Formula & Space group & Method & Remark & Result \\
\hline
Cs$_{2}$PoBr$_{6}$ & Fm$\bar{3}$m, no. 225 & r2SCAN+rVV10 & without LO-TO splitting & top optical phonon 180 cm-1 \\
BaSrSi4O4N4 & P1 & DFT-r2SCAN & - & nearest neighbours (Si–O) 1.61 Å; nearest neighbours (Si–N) 1.73 Å; nearest neighbours (Sr–O) 2.51 Å; nearest neighbours (Ba–O) 2.59 Å \\
InAl2As3 & Cc & r2SCAN+rVV10 and r2SCAN & - & elastic constant (C46) -11.9 GPa \\
BaSrMgP$_{2}$ & Cmc2$_{1}$, no. 36 & DFT-r2SCAN & - & powder d 11.0 pm/V; largest d with pump and harmonic polarised alike 27.1 pm/V; Miller ratio 0.046 pm/V \\